Calculated properties

1. GeSi3O8 (P312), P312 order with 50% unlike pairs: MACE-MPA-0 (machine-learned potential) energy relative to the P3 order -0.316 meV/atom